DFT results

[DFT-r2SCAN] BaHo4Si5O17 (P21/m): K/μ = 2.20, longitudinal wave speed c_L = 5.93 km/s, transverse elastic wave velocity v_t = 3.16 km/s, average elastic wave velocity v_m = 3.53 km/s, Debye temperature = 444 K, minimum lattice thermal conductivity κ_min = 1.2 W/(m·K)
[r2SCAN+rVV10] PdPtTe4 (palladium platinum telluride) (P2/m) (remark: metallic, and in good metals electrons carry most of the heat): K/μ = 1.83, longitudinal wave speed c_L = 3.36 km/s, transverse elastic wave velocity v_t = 1.89 km/s, average elastic wave velocity v_m = 2.10 km/s, Debye temperature = 215 K, minimum lattice thermal conductivity κ_min = 0.47 W/(m·K)
[r2SCAN+rVV10] KTl5Br6 (C2/m): K/μ = 3.06, longitudinal wave speed c_L = 2.26 km/s, transverse elastic wave velocity v_t = 1.08 km/s, average elastic wave velocity v_m = 1.21 km/s, Debye temperature = 109 K, minimum lattice thermal conductivity κ_min = 0.23 W/(m·K)
[DFT-r2SCAN] SrPt3In2 intermetallic (P6/mmm) (remark: metallic, and in good metals electrons carry most of the heat): K/μ = 2.09, longitudinal wave speed c_L = 4.05 km/s, transverse elastic wave velocity v_t = 2.19 km/s, average elastic wave velocity v_m = 2.44 km/s, Debye temperature = 264 K, minimum lattice thermal conductivity κ_min = 0.62 W/(m·K)
[DFT-r2SCAN] chalcopyrite zinc silicon phosphide: K/μ = 1.56, longitudinal wave speed c_L = 7.13 km/s, transverse elastic wave velocity v_t = 4.19 km/s, average elastic wave velocity v_m = 4.65 km/s, Debye temperature = 519 K, minimum lattice thermal conductivity κ_min = 1.2 W/(m·K); vs observed: Debye temperature = 445.2 K (calorimetric, extrapolated to 0 K)
[DFT-r2SCAN] Zr2Co12Si7 (zirconium cobalt silicide) (P-6) (remark: metallic, and in good metals electrons carry most of the heat): K/μ = 2.10, longitudinal wave speed c_L = 6.83 km/s, transverse elastic wave velocity v_t = 3.69 km/s, average elastic wave velocity v_m = 4.12 km/s, Debye temperature = 537 K, minimum lattice thermal conductivity κ_min = 1.5 W/(m·K)
[r2SCAN+U] Sr3Mn2RhO9 (P-3m1) (remark: metallic, and in good metals electrons carry most of the heat): K/μ = 1.50, longitudinal wave speed c_L = 7.10 km/s, transverse elastic wave velocity v_t = 4.22 km/s, average elastic wave velocity v_m = 4.67 km/s, Debye temperature = 616 K, minimum lattice thermal conductivity κ_min = 1.7 W/(m·K)
[DFT-r2SCAN] Ba6SrMg5 intermetallic (Immm) (remark: metallic, and in good metals electrons carry most of the heat): K/μ = 1.77, longitudinal wave speed c_L = 2.84 km/s, transverse elastic wave velocity v_t = 1.61 km/s, average elastic wave velocity v_m = 1.79 km/s, Debye temperature = 151 K, minimum lattice thermal conductivity κ_min = 0.27 W/(m·K)